DFT results

| Compound | Symmetry | Theory | Result |
|---|---|---|---|
| Ag3BiSe4 | C2/m | DFT-LDA | density of states N(E) averaged over approximately E_F ± 0.2 eV 0.409 states/eV per atom |
| TiMo2Zr6N3 | C2/m | PBEsol+DMFT | largest long-lived d-shell local moment in the paramagnetic state 0.115 μ_B; instantaneous d-shell moment (maximum over sites) 1.790 μ_B; QP mass enhancement 1.060 |